First-principles data

* RbKBi2O4 (C2), (100) surface, 9.8 Å film: PBEsol conduction band minimum below the vacuum level 3.09 eV
* Ga4InP5 (11-20) surface (R3m, No. 160), 3.9 Å thin film: r2SCAN conduction band minimum below the vacuum level 3.63 eV
* CdI2-type HfS2, nanosheet, 1-layer: MS2 conduction band minimum below the vacuum level 5.10 eV
* ZrLu2O5 (001) surface (Cmcm, No. 63), 10.7 Å thin film: r2SCAN conduction band minimum below the vacuum level 1.11 eV
* CoBaO2 (10-10) surface (P3121, No. 152), 6.6 Å thin film: GAM conduction band minimum below the vacuum level 2.57 eV
* NiPdTe (010) surface (Pnma, No. 62), 3.7 Å thin film: LDA conduction band minimum below the vacuum level 4.58 eV
* LiAs (100) surface (P21/c, No. 14), 10.2 Å thin film: EV93 conduction band minimum below the vacuum level 2.45 eV
* SnBaO3 (001) surface (C2/c, No. 15), 11.0 Å thin film: PBEsol conduction band minimum below the vacuum level 2.76 eV; vs observed: SnBaO3 (Pm-3m): electron affinity = 3.91 eV
* PdPt2Se6 (P-31m, No. 162), nanosheet, 1-layer: LDA conduction band minimum below the vacuum level 4.63 eV
* TiRb2Cl4Br2 (100) surface (I4/mmm, No. 139), 14.3 Å thin film: MS-PBEl conduction band minimum below the vacuum level 4.50 eV
* Ge4SSe2Te (Pm, No. 6), nanosheet, 2L: rVV10 (remark: doubtful) conduction band minimum below the vacuum level 3.69 eV
* Ga2SeS (Pmn21), sheet, 2 layers: r2SCAN+D3(BJ) conduction band minimum below the vacuum level 3.70 eV
* SnHf3S8 (P2/m, No. 10), nanosheet, 2L: rVV10 conduction band minimum below the vacuum level 5.90 eV
* PbO2, (010)-oriented film, film thickness ~15 Å: r2SCAN conduction band minimum below the vacuum level 7.21 eV
* ZrHfS3Se (C2/m, No. 12), nanosheet, 5L: r2SCAN+rVV10 conduction band minimum below the vacuum level 5.32 eV
* Ga5P3As2 (100) surface (C2, No. 5), 13.1 Å thin film: r2SCAN conduction band minimum below the vacuum level 3.75 eV
* AlLiSe2 (110) surface (I-42d, No. 122), 4.1 Å thin film: PBEsol conduction band minimum below the vacuum level 3.14 eV
* CdMgSSe (100) surface (Pmn21, No. 31), 4.2 Å thin film: r2SCAN conduction band minimum below the vacuum level 3.31 eV
* Ge2Si3 (C2/c), (001) surface, 9.3 Å film, hydrogen-capped: LDA conduction band minimum below the vacuum level 3.58 eV
* NaRbSe (100) surface (P4/nmm, No. 129), 7.2 Å thin film: PBEsol conduction band minimum below the vacuum level 2.24 eV
* CdK2GeSe4 (001) surface (I-42m, No. 121), 16.9 Å thin film: HSE06 conduction band minimum below the vacuum level 5.13 eV
* RhAsS (010) surface (Pca21, No. 29), 11.5 Å thin film: HISS conduction band minimum below the vacuum level 4.52 eV
* Al4GaN2P3 (100) surface (I-4m2, No. 119), 7.2 Å thin film: r2SCAN+D3(BJ) conduction band minimum below the vacuum level 3.93 eV
* PtHf3S8 (P2/m, No. 10), nanosheet, 1-layer: HSE12 conduction band minimum below the vacuum level 4.69 eV